DFT results

* NbMoAl6 (010) (space group C2/m), d_slab = 7.7 Å: HSE06 hybrid DFT theoretical band gap Eg 0.00 eV
* MgZrPd2 (110) (space group P4/mmm), d_slab = 9.1 Å: HSE06 hybrid DFT theoretical band gap Eg 0.00 eV